Relaxed structures from a DFT study of Be on Ga's site at the Ga core of the perfect 60° dislocation in GaAs (F-43m)

They can include metastable forms and reference structures, such as a clean host or a free molecule. Learned potentials proposed many of the starting structures, and made any amorphous part.

The defect in the dipole's cell (As288BeGa287), relaxed in r2SCAN:
576
Lattice="18.9511 -19.7375 -0.8986 22.6495 19.7375 0.508 0 0 16.0337" pbc="T T T"
As 24.843 -0.407 -0.228
As 23.025 -3.695 0.009
Ga 18.338 -2.876 -0.005
Ga 25.333 -2.844 0.011
Ga 23.187 -6.16 0.139
As 16.099 -3.751 0.083
As 20.641 -16.86 0.21
Ga 23.021 -16.024 0.206
As 23.189 -13.557 0.236
As 25.608 -10.27 0.23
Ga 20.929 -9.448 0.221
As 20.879 -6.985 0.161
As 27.96 -6.913 0.205
Ga 16.268 -6.193 0.221
As 30.338 -3.425 0.187
Ga 16.112 -16.038 0.267
As 16.273 -13.582 0.328
Ga 25.554 -12.762 0.251
Ga 18.577 -12.74 0.266
As 18.625 -10.283 0.267
Ga 27.955 -9.433 0.27
Ga 30.302 -5.98 0.271
Ga 14.065 -9.482 0.385
As 14.011 -7.058 0.389
Ga 11.644 -3.017 0.414
As 11.137 -0.642 0.385
As 11.782 -10.292 0.513
Ga 32.875 -2.728 0.493
Ga 9.473 -6.372 0.621
As 7.162 -7.055 0.727
As 9.471 -3.988 0.746
As 40.423 -0.436 0.664
As 33.485 -0.307 0.733
Ga 35.894 0.443 0.691
As 36.451 2.868 0.838
Ga 5.17 -2.857 0.877
Ga 1.194 0.44 1.048
As 29.834 3.145 1.035
Ga 32.089 3.962 1.002
Ga 34.432 7.039 0.96
As 5.707 -0.44 1.074
Ga 8.133 0.332 1.068
As 8.821 2.745 1.138
As 32.123 6.354 1.057
Ga 27.594 7.043 1.193
Ga 29.811 10.273 1.162
Ga 11.358 3.453 1.266
As 11.316 6.005 1.251
Ga 13.653 6.925 1.327
As 13.659 9.447 1.276
As 27.527 9.472 1.255
Ga 16.004 10.273 1.35
Ga 25.335 13.584 1.341
Ga 25.489 3.731 1.371
As 18.41 6.152 1.41
As 25.328 6.183 1.357
Ga 20.719 6.979 1.405
As 20.673 9.442 1.378
Ga 22.98 10.276 1.351
As 23.03 12.735 1.381
As 16.065 12.761 1.355
Ga 18.426 13.557 1.397
As 25.505 16.038 1.421
As 14.447 -0.54 1.545
As 16.257 2.837 1.464
As 23.238 2.867 1.504
Ga 18.562 3.686 1.495
As 18.621 16.022 1.459
Ga 20.995 16.863 1.466
Ga 16.678 0.388 1.668
Ga 23.629 0.429 1.73
As 21.37 -0.434 1.75
As 28.279 -0.335 1.764
As 19.522 -3.712 2.021
Ga 21.8 -2.875 1.982
Ga 30.247 0.987 2.021
As 26.611 -3.643 2.059
Ga 14.932 -2.926 2.069
Ga 28.954 -2.741 2.117
Ga 19.53 -16.024 2.222
Ga 22.038 -12.732 2.24
As 22.094 -10.265 2.228
Ga 24.425 -9.447 2.223
As 17.422 -7.011 2.226
As 24.393 -6.97 2.159
Ga 19.701 -6.167 2.156
Ga 26.72 -6.124 2.183
As 17.193 -16.884 2.259
As 19.708 -13.564 2.263
Ga 15.176 -12.73 2.345
As 29.119 -10.314 2.293
Ga 17.483 -9.458 2.275
As 31.477 -6.882 2.306
As 15.198 -10.294 2.375
Ga 12.87 -6.265 2.411
As 12.748 -3.851 2.398
Ga 10.635 -9.525 2.539
Ga 33.855 -6.117 2.453
As 34.014 -3.633 2.504
As 10.613 -7.125 2.599
Ga 36.448 -2.861 2.568
As 36.961 -0.429 2.684
Ga 39.343 0.419 2.676
Ga 6.075 -6.211 2.754
Ga 8.461 -3.094 2.792
Ga 32.531 0.739 2.776
As 6.159 -3.779 2.857
Ga 35.442 3.79 2.856
As 35.535 6.212 2.944
As 2.269 -0.416 3.047
As 33.152 3.091 2.973
As 9.047 -0.726 3.095
Ga 4.647 0.437 3.076
As 5.202 2.865 3.107
Ga 7.651 3.623 3.137
Ga 28.781 3.888 3.123
Ga 30.993 7.106 3.084
As 30.963 9.511 3.147
As 7.759 6.115 3.161
As 28.716 6.3 3.218
Ga 10.14 6.894 3.234
As 12.669 2.708 3.309
As 24.117 9.451 3.349
Ga 12.489 10.324 3.258
Ga 26.403 10.291 3.272
As 26.429 12.732 3.327
Ga 13.147 0.237 3.428
As 26.604 2.919 3.42
Ga 14.992 3.638 3.425
As 14.881 6.124 3.356
As 21.89 6.159 3.415
Ga 17.21 6.966 3.4
Ga 24.174 7 3.356
As 17.182 9.444 3.363
Ga 19.513 10.262 3.381
As 19.574 12.729 3.399
Ga 21.903 13.562 3.394
Ga 24.433 16.887 3.44
As 19.778 2.86 3.522
Ga 22.059 3.703 3.49
As 22.098 16.022 3.461
As 17.902 -0.442 3.72
Ga 20.165 0.413 3.713
Ga 27.052 0.507 3.716
As 24.829 -0.427 3.779
As 23.019 -3.704 4.017
Ga 18.338 -2.876 4.003
Ga 25.326 -2.862 4.019
Ga 23.184 -6.167 4.147
As 16.1 -3.751 4.092
As 20.639 -16.861 4.219
Ga 23.021 -16.025 4.215
As 23.188 -13.557 4.244
As 25.608 -10.271 4.238
Ga 20.928 -9.45 4.23
As 20.876 -6.989 4.169
As 27.96 -6.915 4.212
Ga 16.268 -6.192 4.23
As 30.338 -3.428 4.194
Ga 16.109 -16.038 4.274
As 16.272 -13.582 4.336
Ga 25.553 -12.763 4.259
Ga 18.576 -12.741 4.274
As 18.623 -10.284 4.275
Ga 27.955 -9.434 4.278
Ga 30.302 -5.983 4.279
Ga 14.067 -9.481 4.394
As 14.012 -7.058 4.398
Ga 11.644 -3.016 4.422
As 11.137 -0.641 4.392
As 11.784 -10.29 4.522
Ga 32.875 -2.731 4.501
Ga 9.474 -6.37 4.63
As 7.162 -7.053 4.735
As 40.422 -0.436 4.672
As 33.484 -0.307 4.735
Ga 35.896 0.445 4.697
As 9.471 -3.987 4.755
As 36.445 2.869 4.842
Ga 5.171 -2.858 4.886
Ga 32.132 3.967 5.015
Ga 34.439 7.041 4.97
As 5.707 -0.44 5.082
Ga 8.133 0.332 5.077
Ga 1.193 0.439 5.056
As 8.821 2.745 5.147
As 29.894 3.114 5.148
As 32.127 6.357 5.072
Ga 27.573 7.063 5.243
Ga 29.816 10.275 5.173
Ga 11.358 3.453 5.274
As 11.316 6.005 5.259
Ga 13.653 6.926 5.336
As 13.659 9.447 5.284
As 27.525 9.487 5.267
Ga 25.336 13.582 5.347
Ga 25.46 3.739 5.42
As 18.41 6.152 5.418
As 25.319 6.185 5.364
Ga 20.719 6.979 5.414
As 20.673 9.442 5.386
Ga 16.005 10.273 5.358
Ga 22.98 10.276 5.36
As 23.03 12.735 5.389
As 16.065 12.761 5.362
Ga 18.426 13.557 5.405
As 25.505 16.037 5.429
As 16.259 2.837 5.472
As 23.22 2.861 5.518
Ga 18.565 3.686 5.502
As 18.621 16.022 5.466
Ga 20.995 16.863 5.474
As 14.447 -0.54 5.554
Ga 16.678 0.388 5.676
Ga 23.628 0.422 5.741
As 21.368 -0.437 5.759
As 28.274 -0.355 5.78
As 19.521 -3.713 6.03
Ga 21.799 -2.878 5.992
As 26.607 -3.653 6.069
Ga 14.932 -2.925 6.078
Ga 28.953 -2.762 6.127
Ga 30.265 0.913 6.074
Ga 19.527 -16.024 6.23
Ga 22.037 -12.733 6.249
As 22.093 -10.267 6.237
Ga 24.424 -9.45 6.232
As 17.421 -7.012 6.235
As 24.39 -6.974 6.168
Ga 19.7 -6.169 6.165
Ga 26.718 -6.132 6.193
As 17.188 -16.883 6.268
As 19.707 -13.564 6.271
As 29.119 -10.315 6.301
Ga 17.483 -9.459 6.284
As 31.477 -6.883 6.315
Ga 15.177 -12.731 6.354
As 15.198 -10.295 6.384
Ga 12.87 -6.264 6.42
As 12.749 -3.851 6.406
Ga 10.638 -9.523 6.549
Ga 33.855 -6.118 6.461
As 34.014 -3.633 6.512
As 10.614 -7.124 6.608
Ga 36.449 -2.86 6.576
As 36.96 -0.428 6.691
Ga 39.343 0.42 6.684
Ga 6.076 -6.21 6.763
Ga 8.461 -3.094 6.801
Ga 32.563 0.729 6.795
As 6.16 -3.778 6.865
Ga 35.452 3.788 6.87
As 33.163 3.086 6.994
As 35.536 6.211 6.955
As 9.048 -0.726 7.103
As 2.269 -0.417 7.054
Ga 4.647 0.436 7.084
As 5.202 2.864 7.115
Ga 7.651 3.622 7.145
Ga 30.997 7.111 7.102
Ga 28.767 3.901 7.185
As 7.759 6.114 7.17
As 28.718 6.309 7.241
Ga 10.14 6.893 7.242
As 30.964 9.514 7.158
As 12.671 2.708 7.317
Ga 12.489 10.323 7.266
Ga 26.4 10.298 7.288
As 26.428 12.736 7.338
Ga 13.147 0.238 7.437
As 26.601 2.912 7.439
Ga 14.994 3.638 7.434
As 14.881 6.124 7.364
As 21.889 6.158 7.425
Ga 17.211 6.966 7.409
Ga 24.171 7.001 7.374
As 17.183 9.444 7.371
As 24.117 9.452 7.359
Ga 19.513 10.261 7.391
As 19.574 12.728 7.407
Ga 21.904 13.562 7.403
Ga 24.434 16.885 7.449
As 19.773 2.858 7.534
Ga 22.051 3.701 7.509
As 22.099 16.021 7.469
As 17.901 -0.443 7.728
Ga 20.165 0.411 7.723
Ga 27.05 0.497 7.736
As 24.826 -0.431 7.79
As 23.017 -3.706 8.027
Ga 18.338 -2.877 8.012
Ga 25.325 -2.867 8.03
As 16.099 -3.751 8.1
As 20.64 -16.861 8.226
Ga 23.021 -16.025 8.222
As 25.607 -10.272 8.247
Ga 20.927 -9.451 8.238
As 20.875 -6.99 8.178
As 27.96 -6.917 8.222
Ga 16.268 -6.193 8.239
Ga 23.183 -6.169 8.156
As 30.338 -3.432 8.205
Ga 16.109 -16.038 8.286
As 16.272 -13.583 8.346
As 23.188 -13.557 8.252
Ga 25.553 -12.763 8.268
Ga 18.576 -12.742 8.283
As 18.623 -10.285 8.284
Ga 27.955 -9.436 8.287
Ga 30.302 -5.987 8.288
Ga 14.067 -9.482 8.404
As 14.012 -7.058 8.407
Ga 11.645 -3.015 8.431
As 11.137 -0.641 8.401
As 11.784 -10.29 8.532
Ga 32.878 -2.735 8.511
Ga 9.475 -6.37 8.639
As 7.163 -7.052 8.744
As 40.422 -0.436 8.679
Ga 35.905 0.444 8.711
As 9.471 -3.987 8.764
As 33.497 -0.314 8.758
Ga 5.171 -2.858 8.895
As 36.445 2.869 8.861
Ga 32.133 3.965 9.034
Ga 34.439 7.04 8.981
As 5.707 -0.44 9.09
Ga 8.133 0.332 9.085
Ga 1.193 0.439 9.063
As 32.127 6.355 9.087
As 8.821 2.745 9.155
As 29.895 3.117 9.187
Ga 29.816 10.276 9.186
Ga 11.358 3.453 9.283
As 11.316 6.005 9.267
Ga 13.653 6.925 9.344
Ga 27.572 7.067 9.271
As 13.659 9.447 9.292
As 27.525 9.489 9.279
Ga 25.463 3.737 9.447
As 18.411 6.152 9.428
As 25.319 6.183 9.377
Ga 20.72 6.978 9.426
As 20.674 9.441 9.396
Ga 16.005 10.272 9.366
Ga 22.98 10.276 9.372
As 23.03 12.735 9.399
As 16.065 12.761 9.37
Ga 18.426 13.557 9.413
Ga 25.336 13.58 9.361
As 25.505 16.035 9.439
As 16.259 2.837 9.482
As 23.221 2.86 9.531
Ga 18.566 3.686 9.515
As 18.622 16.022 9.474
Ga 20.996 16.863 9.482
As 14.447 -0.54 9.562
Ga 16.679 0.388 9.685
As 21.368 -0.438 9.768
As 28.273 -0.355 9.795
Ga 23.629 0.421 9.755
As 19.52 -3.714 10.038
Ga 21.799 -2.879 10.001
As 26.606 -3.653 10.079
Ga 14.932 -2.925 10.086
Ga 28.952 -2.763 10.137
Ga 30.266 0.908 10.091
Ga 19.53 -16.024 10.238
As 22.093 -10.267 10.245
Ga 24.424 -9.45 10.24
As 17.421 -7.012 10.244
As 24.39 -6.974 10.177
Ga 19.7 -6.169 10.174
Ga 26.718 -6.132 10.202
As 17.194 -16.884 10.276
As 19.708 -13.565 10.28
Ga 22.038 -12.733 10.257
As 29.119 -10.315 10.311
Ga 17.482 -9.46 10.293
As 31.477 -6.884 10.325
Ga 15.175 -12.732 10.364
As 15.198 -10.296 10.394
Ga 12.87 -6.264 10.428
As 12.749 -3.851 10.415
Ga 33.856 -6.12 10.47
As 34.016 -3.636 10.522
Ga 10.636 -9.524 10.559
As 10.614 -7.124 10.616
Ga 36.451 -2.862 10.585
As 36.967 -0.43 10.703
Ga 39.347 0.419 10.693
Ga 6.075 -6.212 10.773
Ga 8.461 -3.095 10.81
Ga 32.565 0.731 10.81
As 6.159 -3.779 10.874
Ga 35.439 3.787 10.887
As 33.147 3.089 11.021
As 35.534 6.21 10.966
As 9.047 -0.727 11.112
As 2.268 -0.416 11.063
Ga 4.646 0.436 11.092
As 5.201 2.865 11.123
Ga 30.992 7.106 11.119
Ga 7.651 3.622 11.154
As 7.759 6.114 11.178
As 30.963 9.511 11.169
As 12.669 2.707 11.326
Ga 28.788 3.89 11.25
As 28.715 6.303 11.259
Ga 10.139 6.893 11.251
Ga 12.489 10.323 11.275
Ga 26.404 10.288 11.309
As 26.429 12.729 11.35
Ga 13.147 0.237 11.445
Ga 14.991 3.638 11.442
As 14.881 6.124 11.373
As 21.891 6.157 11.436
Ga 17.21 6.966 11.417
Ga 24.175 6.999 11.392
As 17.182 9.444 11.38
As 24.117 9.45 11.369
Ga 19.513 10.262 11.399
As 19.573 12.729 11.415
Ga 21.903 13.562 11.412
As 19.781 2.86 11.546
As 26.607 2.917 11.46
Ga 22.064 3.701 11.528
As 22.098 16.022 11.477
Ga 24.433 16.887 11.457
As 17.902 -0.442 11.737
Ga 20.166 0.413 11.733
As 24.829 -0.428 11.801
Ga 27.053 0.504 11.756
As 23.018 -3.704 12.036
Ga 18.339 -2.876 12.02
Ga 25.326 -2.862 12.039
As 16.1 -3.751 12.109
As 20.641 -16.86 12.235
Ga 23.021 -16.025 12.231
Ga 20.928 -9.451 12.247
As 20.876 -6.989 12.187
As 27.96 -6.915 12.231
Ga 16.268 -6.192 12.247
Ga 23.183 -6.167 12.165
As 30.339 -3.429 12.214
Ga 16.113 -16.038 12.292
As 23.188 -13.557 12.261
Ga 25.553 -12.763 12.277
Ga 18.576 -12.742 12.291
As 18.623 -10.284 12.292
As 25.608 -10.271 12.255
Ga 27.955 -9.434 12.296
Ga 30.302 -5.983 12.297
As 16.273 -13.583 12.354
Ga 14.066 -9.481 12.412
As 14.012 -7.058 12.415
Ga 11.644 -3.016 12.439
As 11.137 -0.642 12.41
As 11.783 -10.29 12.541
Ga 32.879 -2.733 12.518
Ga 9.473 -6.372 12.648
As 40.423 -0.436 12.69
Ga 35.903 0.441 12.719
As 7.162 -7.055 12.753
As 9.471 -3.988 12.772
As 33.498 -0.315 12.769
Ga 5.17 -2.857 12.903
As 36.453 2.866 12.866
Ga 34.433 7.041 12.99
As 5.707 -0.44 13.099
Ga 8.132 0.332 13.094
Ga 1.194 0.44 13.073
Ga 32.085 3.965 13.057
As 32.125 6.357 13.103
As 8.821 2.745 13.164
Ga 29.812 10.273 13.197
As 29.824 3.224 13.325
Ga 11.358 3.453 13.291
As 11.316 6.005 13.276
Ga 27.598 7.037 13.323
As 13.658 9.447 13.301
As 27.529 9.467 13.295
As 18.41 6.152 13.436
As 25.328 6.18 13.385
Ga 13.653 6.925 13.353
Ga 20.719 6.978 13.434
As 20.673 9.442 13.403
Ga 16.004 10.272 13.375
Ga 22.98 10.276 13.38
As 23.03 12.735 13.407
As 16.065 12.761 13.38
Ga 18.426 13.557 13.422
Ga 25.335 13.584 13.367
As 25.504 16.038 13.446
As 16.257 2.836 13.489
As 23.244 2.867 13.547
Ga 18.563 3.686 13.521
Ga 25.5 3.731 13.498
As 18.622 16.022 13.484
Ga 20.995 16.863 13.491
As 14.446 -0.541 13.571
Ga 16.677 0.387 13.693
As 21.371 -0.434 13.776
As 28.283 -0.336 13.81
Ga 23.631 0.428 13.765
As 19.522 -3.711 14.047
Ga 21.801 -2.875 14.01
As 26.611 -3.645 14.087
Ga 14.931 -2.927 14.095
Ga 28.954 -2.742 14.142
Ga 30.242 0.992 14.082
Ga 19.53 -16.023 14.247
Ga 24.425 -9.447 14.249
As 24.392 -6.97 14.185
Ga 19.701 -6.167 14.182
Ga 26.72 -6.125 14.21
As 17.194 -16.884 14.285
As 19.708 -13.564 14.288
Ga 22.038 -12.732 14.266
As 22.094 -10.265 14.254
As 29.119 -10.314 14.319
Ga 17.483 -9.458 14.301
As 17.422 -7.011 14.252
As 31.477 -6.882 14.333
Ga 15.176 -12.73 14.371
As 15.199 -10.295 14.401
Ga 12.866 -6.269 14.436
As 12.747 -3.854 14.423
Ga 33.855 -6.119 14.479
As 34.014 -3.635 14.531
Ga 10.625 -9.535 14.566
As 10.61 -7.133 14.624
Ga 36.449 -2.861 14.594
As 36.965 -0.43 14.713
Ga 39.345 0.419 14.703
Ga 6.075 -6.21 14.78
Ga 8.461 -3.094 14.818
Ga 32.536 0.734 14.805
As 6.159 -3.778 14.882
Ga 35.448 3.789 14.886
As 33.164 3.086 15.013
As 35.537 6.211 14.971
As 9.048 -0.726 15.12
As 2.269 -0.416 15.072
Ga 4.647 0.436 15.101
As 5.202 2.865 15.132
Ga 30.934 7.081 15.121
Ga 7.651 3.622 15.162
Be 28.772 3.908 15.236
As 7.759 6.115 15.187
As 30.954 9.491 15.175
As 12.669 2.707 15.334
As 28.718 6.138 15.264
Ga 10.14 6.894 15.259
Ga 12.489 10.324 15.284
Ga 26.403 10.296 15.306
Ga 14.991 3.638 15.45
As 14.881 6.124 15.381
As 21.891 6.158 15.442
Ga 17.21 6.966 15.425
Ga 24.177 6.997 15.391
As 17.182 9.444 15.388
As 24.118 9.45 15.375
Ga 19.513 10.262 15.407
As 19.574 12.729 15.424
As 26.428 12.735 15.355
Ga 21.903 13.562 15.42
Ga 13.146 0.237 15.453
As 26.765 3.001 15.461
Ga 22.054 3.7 15.525
As 22.098 16.022 15.486
Ga 24.433 16.887 15.465
As 19.774 2.859 15.55
As 17.901 -0.442 15.745
Ga 20.165 0.412 15.739
Ga 27.051 0.573 15.746
